crystal, case, functional, remark, IR band intensity per simulation cell (electric field along the surface normal) [km/mol]
Q³ α-cristobalite SiO₂(101) surface (4.9 SiOH nm⁻²), "band of the C-H stretch of CH2 bonded to C and N (the higher in wavenumber of 2 such; one mode per cell) at the reacting site after the step O-H* + Hf(NEtMe)4 → O-Hf(NEtMe)3* + HNEtMe, supercell cross-section 1.6 nm²", rev-vdW-DF2, not checked against measurements; the product may have lower forms, 3.1